Calculated properties

r²SCAN predicts that L10 AuCu in P4/mmm (-4.5% biaxial strain in the (100) plane) has a density of states within about 0.2 eV of the Fermi level of 0.249 states/eV per atom, a mean Fermi velocity of 12.29 10⁵ m/s and a mean in-plane stress, positive in tension of -3.174 GPa.
DFT-LDA predicts that V$_{4}$Mn$_{5}$O$_{12}$ in C2/c has a net moment of 1.36 μB/atom.
PET-OMat-S (machine-learned potential) gives WIr$_{7}$ in Fm$\bar{3}$m an energy of formation of -0.14 eV/atom.
GGA-PBEsol gives FePd2Cu in I4/mmm (spins parallel) a lattice constant a of 3.875 Å, a lattice constant c of 7.013 Å, a density of 10.48 g/cm³ and a mean distance to the nearest neighbour of 2.613 Å.
GGA-PBEsol gives TiGeO$_{4}$ in C2/m (C2/m order with 25% unlike pairs) a volume of 11.0 Å³/atom.
AM05 predicts that NbCo$_{2}$ in P6$_{3}$/mmc (-4.5% biaxial strain in the (10-10) plane) has a calculated band gap of 0.00 eV. In experiments on unstrained NbCo2 (MgCu2 type, Fd-3m), the band gap is 0 eV (a metal, no gap).
GGA-PBEsol predicts that MgCd$_{4}$Se$_{2}$Te$_{3}$ in R3m has a volume of 31.6 Å³/atom.
DFT-LDA gives wurtzite CdTe (+1.2% shear strain between [11-20] and [1-100]) a mean electron mass of 0.06 m_e. In the lab, unstrained CdTe (F-43m) shows an electron mass of 0.093 m_e (conduction band edge).